Calculated properties

Task: estimate the r2SCAN result for Bi₂Ga₄Co₅ (C2/m).
Answer: formation enthalpy -0.04 eV per atom